Simulation summary

I4/mmm Ba2ZrS4(001)/P-4m2 CdZnTe2(100) [zincblende (110)]
functional: r²SCAN+rVV10 with HSE06 band edges
ΔEv (film relative to the substrate): -1.05 eV
ΔEc (film relative to the substrate): -1.22 eV

Pnnm InS(010)/Cmcm SnSe(111)
functional: r²SCAN+rVV10 with HSE06 band edges
ΔEv (film relative to the substrate): -0.90 eV
ΔEc (film relative to the substrate): 0.50 eV

Fdd2 Ba3P4(100)/Pnma CaSc2O4(001)
functional: r²SCAN+rVV10 with HSE06 band edges
ΔEv (film relative to the substrate): 2.73 eV
ΔEc (film relative to the substrate): -1.39 eV

I41/amd NbBO4(110) on R-3 MgPdF6(11-20)
functional: r²SCAN+rVV10 with HSE06 band edges
ΔEv (film relative to the substrate): 1.54 eV
ΔEc (film relative to the substrate): 1.61 eV

P3121 Te(10-10) on P-4m2 AlInAs2(001) [zincblende (100)]
functional: r²SCAN+rVV10 with HSE06 band edges
ΔEv (film relative to the substrate): 0.46 eV
ΔEc (film relative to the substrate): -0.53 eV

P-3m1 HfS2(0001) on Imma Zn2SnO4(101) [spinel (111)]
functional: r²SCAN+rVV10 with HSE06 band edges
ΔEv (film relative to the substrate): -0.30 eV
ΔEc (film relative to the substrate): -1.27 eV

P42/mnm SnO2(110) on 4H SiC(10-10)
functional: r²SCAN+rVV10 with HSE06 band edges
ΔEv (film relative to the substrate): -2.14 eV
ΔEc (film relative to the substrate): -2.42 eV

Pnma GeSe(100)/Fm-3m PbSe(111)
functional: r²SCAN+rVV10 with HSE06 band edges
ΔEv (film relative to the substrate): -0.73 eV

F-43m CdSe(110)/P-4m2 InGaSb2(100) [zincblende (110)], fit 3
functional: r²SCAN+rVV10 with HSE06 band edges
remark: this method missed its lab check
ΔEv (film relative to the substrate): -1.47 eV
ΔEc (film relative to the substrate): -0.19 eV

Pnma GdScO3(100)/Fm-3m CaF2(110)
functional: r²SCAN+rVV10 with HSE06 band edges
remark: 4f levels left out
ΔEv (film relative to the substrate): 3.58 eV
ΔEc (film relative to the substrate): 0.37 eV

Fm-3m BaTe(100)/P6_3mc CdSe(10-10)
functional: r²SCAN+rVV10 with HSE06 band edges
ΔEv (film relative to the substrate): 0.48 eV
ΔEc (film relative to the substrate): 1.06 eV

F-43m SiC(110) on Ia-3d Y3Al5O12(110)
functional: r²SCAN+rVV10 with HSE06 band edges
ΔEv (film relative to the substrate): 1.75 eV
ΔEc (film relative to the substrate): -2.27 eV

I-42d AgAlS2(110)/I-42d AgGaS2(110), fit 2
functional: r²SCAN+rVV10
remark: not checked against measurements
ΔEv (film relative to the substrate): -0.25 eV
ΔEc (film relative to the substrate): 0.69 eV

Fm-3m Na2S(111)/R-3c AlF3(0001)
functional: r²SCAN+rVV10 with HSE06 band edges
ΔEv (film relative to the substrate): 5.88 eV
ΔEc (film relative to the substrate): -1.28 eV

I4/mcm TlSe(100)/R3m InSe(0001)
functional: r²SCAN+rVV10 with HSE06 band edges
ΔEv (film relative to the substrate): 0.27 eV
ΔEc (film relative to the substrate): -0.33 eV

P-4m2 AlInP2(100) [zincblende (110)]/P-4m2 Ga2AsP(112) [zincblende (110)], fit 4
functional: HSE
remark: not checked against measurements
ΔEv (film relative to the substrate): -0.38 eV
ΔEc (film relative to the substrate): 0.04 eV

P6_3/mmc InSe(0001)/P6_3/mmc Li3P(0001)
functional: r²SCAN+rVV10 with HSE06 band edges
ΔEv (film relative to the substrate): -0.93 eV
ΔEc (film relative to the substrate): -1.10 eV

Fm-3m Mg2Sn(110)/C2/c ZrMo2O8(001)
functional: r²SCAN+rVV10 with HSE06 band edges
ΔEv (film relative to the substrate): 3.99 eV
ΔEc (film relative to the substrate): -0.29 eV

R-3 MgTiO3(0001)/I-42d SiO2(101)
functional: r²SCAN+rVV10 with HSE06 band edges
ΔEv (film relative to the substrate): 1.95 eV
ΔEc (film relative to the substrate): -0.61 eV

P21/c La2SiO5(010) on P-31m Li2ZrF6(10-11)
functional: r²SCAN+rVV10 with HSE06 band edges
ΔEv (film relative to the substrate): 3.86 eV
ΔEc (film relative to the substrate): 1.11 eV

P2_13 RuGe(100)/Fm-3m ScN(100)
functional: r²SCAN+rVV10 with HSE06 band edges
ΔEv (film relative to the substrate): 0.63 eV
ΔEc (film relative to the substrate): 0.25 eV

4H SiC(11-20)/R-3c Fe2O3(01-12)
functional: r²SCAN+rVV10 with HSE06 band edges
ΔEv (film relative to the substrate): 1.26 eV
ΔEc (film relative to the substrate): 0.96 eV

P2_13 RuSi(100)/P-3m1 MgAl2C2(10-11)
functional: r²SCAN+rVV10 with HSE06 band edges
ΔEv (film relative to the substrate): 0.54 eV
ΔEc (film relative to the substrate): -1.29 eV

I-42d ZnSnSb2(100) on F-43m AlSb(100), fit 2
functional: HSE
remark: not checked against measurements
ΔEv (film relative to the substrate): 0.49 eV
ΔEc (film relative to the substrate): -0.70 eV